Computed values

Within PBEsol on r²SCAN geometries, an extra Ti atom in amorphous Zr41Si11N48 (relaxed from the largest voids, mean over sites) (remark: the same calculation in r2SCAN missed its lab check; a learned potential made the glass; the electronic state varies in some hops; single hops understate the barrier to diffusion) is found to have a barrier of the easiest single hop of 1.19 eV.
Within rev-vdW-DF2, the reaction Rh(EtCp)(cod)* + O* → Rh(EtCp)* + cyclo[CH(O)CH2CH2CHCHCH2CH2CH]* on Rh(211) precovered with 7.9 O per nm² (1.78 nm² cell, cod: 1,5-cyclooctadiene) (remark: this method missed its lab check on clean surfaces' barriers; the barrier may be too high, as the path starts above the reactants' lowest state; the layer rearranges into a higher form than its reference, and a lower one may exist; the clean surface was searched harder than the layer; only an estimate, as no saddle converged; it binds differently on the clean surface; the clean surface's cell may differ in width; the clean surface's value is doubtful) is found to have an energy of the transition state less that on the clean surface, both relative to the gas of 2.72 eV.
The band of the symmetric Zn-F stretch of F bonded to three Zn (6 modes per cell) on fluorinated wurtzite ZnO(0001), with 5.6 bridging F per nm² (1.1 nm² cell) was studied in rev-vdW-DF2 (remark: such values missed their lab check in r2SCAN+rVV10; the slab has an unscreened polarization field; less sure, as it couples to atoms that were held), where its harmonic wavenumber (intensity-weighted mean) equals 353 cm-1.
Within r²SCAN+rVV10, a short-circuited TiN(111)/Hf$_{0.5}$Zr$_{0.5}$O$_{2}$(001)/TiN(111) capacitor with a polar Pca2_1 film and Ti-terminated electrodes (8 cation planes thick, ordered alloy, rock-salt TiN strained to fit the film, abrupt single-domain model, polarization counted from cubic fluorite, with Ta in place of the metal of the electrode's first plane at its top interface, polarized toward the top interface, at the interface that the polarization points toward) (remark: not checked against measurements) is found to have an areal density of contacts from the film's Zr to the electrode's Ta of 12.6 per nm², a shortest length of contacts from the film's Zr to the electrode's Ta of 2.90 Å and a mean length of contacts from the film's Zr to the electrode's Ta of 3.23 Å.
an O vacancy with added N near the interface of monoclinic HfO2(001) on amorphous SiO2 (2.5 Å into the monoclinic HfO2 from interface 1) was studied in TASK (remark: one site in one model; a metastable level in HSE06; the same calculation in HSE06 missed its lab check), where its transition level above valence band of monoclinic HfO2 (+2/+1) equals 1.33 eV, its transition level above valence band of monoclinic HfO2 (+1/0) equals 1.67 eV and its transition level above valence band of monoclinic HfO2 (0/-1) equals 0.92 eV.
Interstitial tantalum atom at a 90° Shockley partial dislocation in silicon [Fd-3m] (Burgers vector 1/6⟨112⟩, line along ⟨110⟩, glide plane (111), core structure: glide set, with the single-period reconstruction, one defect per 15.4 Å of line) was studied in dielectric-dependent r²SCAN hybrid on r²SCAN geometries (remark: the same calculation in r2SCAN missed its lab check; the clean core has a lower form, which was corrected for), where its binding energy to the dislocation (positive if they attract, charge 0) equals 0.93 eV.
The band of the Si-O stretch of OH bonded to Si (the lower in wavenumber of 2 such; 2 modes per cell) at the reacting site after the step O-H* + Mo(NMe2)4 → O-Mo(NMe2)3* + HNMe2 on α-cristobalite SiO2(101) with 4.9 single silanols per nm² (1.6 nm² cell) was studied in DFT (PBEsol) (remark: not checked against measurements; the product may have lower forms), where its infrared intensity (per cell, field normal to the surface) equals 67 km/mol.
The band of the rock of CH3 bonded to three Mo (the higher in wavenumber of 2 such; one mode per cell) at the reacting site after the step GaMe3 → GaMe2* + Me* on bare Mo(110) surface (1.1 nm² cell) was studied in r²SCAN+rVV10 (remark: such values missed their lab check in r2SCAN+rVV10; the product may have lower forms), where its harmonic wavenumber equals 601 cm-1 and its harmonic wavenumber with D in place of H equals 449 cm-1.
the dmpd (2,4-dimethylpentadienyl) H-loss step Ru(dmpd)2* → Ru(CH$_{3}$C(CH$_{2}$)CHC(CH$_{2}$)CH$_{2}$)(dmpd)* + H* on Ru(10-15) precovered with 5.9 CO per nm² (1.69 nm² cell, dmpd: 2,4-dimethylpentadienyl) was studied in optB88-vdW//rev-vdW-DF2 (remark: the same calculation in rev-vdW-DF2 missed its lab check on clean surfaces' barriers; it binds differently on the clean surface), where its energy of the transition state less that on the clean surface, both relative to the gas equals 0.79 eV.
Within HSE06 on r²SCAN geometries, a Ga atom (bonded to 4 O; to 5 O without the defect; 3.50 Å from the defect) at an O vacancy (charge +2; the missing O was bonded to 2 In and 1 Zn; nearest metals Zn at 2.4 Å, Zn at 2.6 Å, In at 2.7 Å, In at 3.0 Å and In at 3.1 Å) in amorphous In-Ga-Zn oxide (In:Ga:Zn = 2:1:3) (remark: such values missed their lab check; a learned potential made the glass) is found to have a quadrupole coupling C_Q of ⁷¹Ga of -14.1 MHz.
F on O's site in amorphous In-Zn oxide (In:Zn = 2:1) (at an O site originally bonded to In at 2.10 Å, In at 2.18 Å, In at 2.26 Å, In at 2.26 Å) was studied in r2SCAN meta-GGA (remark: a learned potential made the glass; not checked against measurements; one site in one model), where its Fermi level, counted upwards from the conduction band minimum, at which the ion takes two electrons and parts into a neutral O vacancy and a distant ion (charge +1) equals 1.03 eV.
An O atom (bonded to 1 Ga and 2 Zn; 2.71 Å from the defect) at an O vacancy with one H 2.2 Å away (charge -1; as H on metal; the missing O was bonded to 2 Ga and 2 Zn; the metals nearest to the vacant site are Ga at 1.4 Å, Ga at 1.6 Å, Zn at 2.1 Å, Zn at 2.6 Å and Zn at 2.7 Å) in a-Ga-Zn-O (cation ratio Ga:Zn = 1:1) was studied in HSE06 on r²SCAN geometries (remark: such values missed their lab check; a learned potential made the glass; metals trap two of the electrons), where its quadrupole coupling C_Q of ¹⁷O equals 5.10 MHz.
metal–ligand bond scission on Ir(100) (Ir(cyclo[C(CH$_{2}$CH$_{2}$)CHCHCHCH])(cod)* → Ir(cod)* + cyclo[C(CH$_{2}$CH$_{2}$)CHCHCHCH]*) (cod: 1,5-cyclooctadiene) was studied in RPBE//rev-vdW-DF2 (remark: an adsorbate's ring lies on the surface, and has nearly left its metal; close to its periodic image, so may depend on the cell's size; the barrier may be far too high, as the path may not begin at the reactant's lowest pose; no saddle, as the path falls straight to the products), where its energy of the proposed path's top above the adsorbed reactant equals 0.23 eV.
Within LAK on r²SCAN geometries, a Zn atom (bonded to 4 O; 3.77 Å from the defect) at an O vacancy holding two H (charge +2; as one H on metal and a hydroxyl; the missing O was bonded to 4 Zn; nearest metals Zn at 1.9 Å, Zn at 1.9 Å, Zn at 2.0 Å, Zn at 2.0 Å and Ga at 3.6 Å) in amorphous indium gallium zinc oxide with an atomic ratio of In:Ga:Zn = 5:1:6 (remark: such values missed their lab check; a learned potential made the glass) is found to have a quadrupole coupling C_Q of ⁶⁷Zn of 9.5 MHz.
Within ωB97M-V//r²SCAN+rVV10, the reaction Al(TMEDA)* + 3 F* → Al vacancy + AlF3(TMEDA)(g) (TMEDA = tetramethylethylenediamine) at a top Al atom (originally bonded to 5 F) on AlF$_{3}$ (amorphous) (1.39 nm² cell) (remark: not checked against measurements; a state may be metastable; one site of one small amorphous model) is found to have a desorption energy of the etch product of 4.12 eV.
Within r²SCAN ΔSCF on r²SCAN+rVV10 geometries, a C atom (bonded to 2 H, C and Ga, and to W of the surface; one of 3 alike) of intact adsorbed GaEt3 on pristine W(110) (coverage 0.88 per nm²) (remark: its lab check passed, but had no case like this; at best metastable, as a reacted form is lower) is found to have a core-level C 1s binding energy (from the Fermi level, calibrated to one measured line) of 283.63 eV.
gaseous TeCl(NH2) (name: amidochlorotellurium) was studied in binary-encounter-Bethe (BEB) theory on G0W0 levels//ωB97X-D3(BJ) (remark: not checked against measurements), where its total electron-impact ionization cross section at 70 eV equals 11.7 Å², its total electron-impact ionization cross section at 100 eV equals 11.0 Å², its total electron-impact ionization cross section at 200 eV equals 8.26 Å², its total electron-impact ionization cross section at 500 eV equals 4.65 Å² and its total electron-impact ionization cross section at 1000 eV equals 2.77 Å².
Within HSE06 hybrid DFT, a Pd$_{\mathrm{i}}$ center in GeAsSe [Pnna] (remark: a lower state may be missing; less sure for a partly filled d or f shell; this method missed its lab check) is found to have a transition level above valence band (+2/+1) of 0.45 eV, a transition level below conduction band (+2/+1) of 1.84 eV, a transition level above valence band (+1/0) of 0.82 eV and a transition level below conduction band (+1/0) of 1.47 eV.
Within r²SCAN+SOC, LuPdGe [Imm2] (r2SCAN structure, axes a < c < b) is found to have a mean Fermi velocity of 5.14 ×10⁵ m/s.
polar orthorhombic (Pca21) Hf0.5Zr0.5O2 with Ba on 6.25% of the cation sites and compensating vacancies on 3.12% of the O sites (clamped to the polar phase's (111) plane at +2% biaxial strain, in its own lowest orientation, one quasi-random Hf15Zr15Ba2O62 cell) was studied in HSE06 on r²SCAN+rVV10 geometries (remark: not checked against measurements; the best-oriented polar phase is strongly distorted), where its computed band gap (counting any defect levels) equals 5.27 eV.
Within HSE06 hybrid DFT, a Si atom (bonded to 4 N at 1.69 to 2.03 Å; 2.9 Å from the defect's centre; 5.2 Å into the amorphous Si3N4 from the other interface) at an N vacancy (charge +1; 5.8 Å into the amorphous Si3N4 from the interface) in a stack of SiO$_{2}$/Si$_{3}$N$_{4}$ interface (remark: one small model of the interface; atoms move off their sites; a lower structure may be missing) is found to have an intrinsic-atomic-orbital (IAO) charge of Si (ground state) of 1.46 e.
Within r²SCAN with a full core hole, an O atom (neighbours Zn at 1.95 Å (which has 4 O), Zn at 1.97 Å (4 O), Zn at 1.98 Å (4 O), Zn at 1.99 Å (4 O)) in a-Ga-Zn-O (cation ratio Ga:Zn = 1:5) (defect-free, quenched sample 4, 1 eV broadening, energy scale calibrated to ZnO's measured peak) (remark: such values missed their lab check; a learned potential made the glass) is found to have an onset of the O K-edge absorption (where the cross-section reaches 0.25 Mb) of 532.23 eV, a centroid of the O K-edge absorption (over 528 to 548 eV) of 538.70 eV, a peak energy of the O K-edge absorption (1st of 3 peaks) of 534.4 eV, a peak energy of the O K-edge absorption (2nd of 3 peaks) of 543.5 eV and a peak energy of the O K-edge absorption (3rd of 3 peaks) of 546.5 eV.
Within rev-vdW-DF2, the decomposition of MoF$_{6}$* to MoF$_{5}$* + F* over silicon-terminated Mo$_{3}$Si(110) with preadsorbed hydrogen (14.8 atoms/nm²) (1.35 nm² cell) (remark: this method missed its lab check on clean surfaces' barriers; it binds differently on the clean surface) is found to have an energy of the transition state less that on the clean surface, both relative to the gas of -0.08 eV.
The N$_{\mathrm{As}}$–Si$_{\mathrm{Ga}}$ center in zinc-blende gallium arsenide [F-43m] (charge -1, Cs symmetry, local vibrational mode: the 2nd highest of 5) was studied in r2SCAN meta-GGA, where its harmonic wavenumber equals 549 cm-1, its harmonic wavenumber (64-site cell, one k-point) equals 553 cm-1 and its harmonic wavenumber (¹⁵N in place of ¹⁴N at the defect's N) equals 533 cm-1.
a Si vacancy near the Al$_{2}$O$_{3}$/Si(001) interface (0.2 Å into the Si from interface 1, the upper (001) face of Si against Al2O3, at a site bonded to 2 O + 2 Si) was studied in HISS (remark: one site in one model; shallow levels aren't counted; includes a wider rearrangement of the stack; its rebonding leaves an atom further out short of a bond), where its stable charge across the gap of Si equals 0.00 e.
The recoil ejection of SiH from the surface of Si$_{0.5}$Ge$_{0.5}$(100)-(2×1) with one H per dimer atom plus 1.6 additional O per nm² (kick along the outward normal to the group SiH as a whole, which has 2 Si-Ge and 1 Si-O bonds to the surface and whose Si lies 1.36 Å below the highest atom, 1.22 nm² cell at 0 K, one trajectory after a recoil of 11.69 eV) was studied in r²SCAN molecular dynamics, where its force pulling the SiH back (at 73.93 fs) equals 0.52 eV/Å and its force pulling the SiH back (at 94.84 fs) equals 0.20 eV/Å.
The C$_{\mathrm{N}}$–S$_{\mathrm{N}}$ center in boron nitride [F-43m] (in its lowest form at each charge) was studied in DD-r²SCAN (remark: not checked against measurements), where its relaxation volume (charge 0) equals 10.9 Å³, its slope of the formation energy with tensile biaxial strain in the (001) plane (charge 0, minimum over orientations) equals -440 meV/%, its slope of the formation energy with tensile biaxial strain in the (001) plane (charge 0, maximum over orientations) equals -438 meV/%, its slope of the formation energy with tensile strain under uniaxial stress along [110] (charge 0, minimum over orientations) equals -226 meV/% and its slope of the formation energy with tensile strain under uniaxial stress along [110] (charge 0, maximum over orientations) equals -216 meV/%.
Within PBEsol on HSE06 geometries, interstitial H (charge -1; 2.9 Å into the GaN from the interface at the Ga face (0001) of GaN; nearest its centre are H at 0.0 Å, Ga at 1.8 Å and Ga at 1.8 Å) in a stack of pseudomorphic Al0.25Ga0.75N on GaN(0001) (remark: atoms' shifts narrowly missed their lab check; one small model of the interface; the alloy is an ordered stand-in) is found to have an initial-state Ga 2p binding-energy shift caused by the defect (mean over 3 atoms 1.8 Å from the defect's centre) of -0.65 eV, an initial-state N 1s binding-energy shift caused by the defect (mean over 3 atoms 2.3 Å from the defect's centre) of -0.49 eV, an initial-state N 1s binding-energy shift caused by the defect (mean over 3 atoms 2.4 Å from the defect's centre) of -0.72 eV, an initial-state Ga 2p binding-energy shift caused by the defect (mean over 3 atoms 2.6 Å from the defect's centre) of -0.31 eV and an initial-state Ga 2p binding-energy shift caused by the defect (mean over 4 atoms 3.8 Å from the defect's centre) of -0.41 eV.
Within r2SCAN meta-GGA, the Mg$_{\mathrm{Si}}$–Si$_{\mathrm{N}}$ center in β-silicon nitride (charge +1, on the N site with 3 Si at 1.73 Å) is found to have a Bader charge of N (mean over 2 atoms 3.1 Å from the defect's centre) of -2.31 e, a Bader charge of Si (mean over 2 atoms 3.3 Å from the defect's centre) of 3.08 e, a Bader charge of N (mean over 2 atoms 3.4 Å from the defect's centre) of -2.30 e, a Bader charge of N (one atom 3.5 Å from the defect's centre) of -2.31 e, a Bader charge of N (mean over 2 atoms 4.1 Å from the defect's centre) of -2.31 e and a Bader charge of N (one atom 4.3 Å from the defect's centre) of -2.31 e.
Within LAK ΔSCF on r²SCAN geometries, a Ga atom (neighbours O at 1.80, 1.80 and 1.83 Å; H at 1.69 Å; nearest metal Ga at 3.04 Å; 1.69 Å from the defect) at an O vacancy holding two H (charge +2; as one H on metal and a hydroxyl; the missing O was bonded to 2 Ga and 1 Zn; nearest metals Ga at 1.8 Å, Ga at 1.9 Å, Zn at 2.6 Å, Zn at 3.2 Å and Ga at 3.4 Å) in amorphous In-Ga-Zn oxide (In:Ga:Zn = 1:3:6) (remark: not checked against measurements; a learned potential made the glass; without the cell's charged background, about 0.2 eV higher per unit of positive charge) is found to have a core-level Ga 2p binding-energy shift (relative to its element's mean in the defect-free film) of 0.18 eV.
SiH$_{3}$Br(ads) → SiH$_{3}$(ads) + Br(ads) on clean Si-terminated ZrSi$_{2}$(021), axes c < a < b was studied in rev-vdW-DF2 (remark: not checked against measurements), where its reaction energy (each species adsorbed separately) equals -1.67 eV.
An O atom (bonded to 2 In and 2 Ga; 3.76 Å from the defect) at interstitial H (charge +1; as a hydroxyl; nearest metals In at 2.5 Å, Zn at 2.5 Å, Zn at 2.8 Å, In at 2.9 Å and In at 3.0 Å) in amorphous In-Ga-Zn oxide (In:Ga:Zn = 3:2:1) was studied in r2SCAN meta-GGA (remark: such values missed their lab check; a learned potential made the glass), where its quadrupole coupling C_Q of ¹⁷O equals 2.80 MHz and its field-gradient asymmetry η equals 0.87.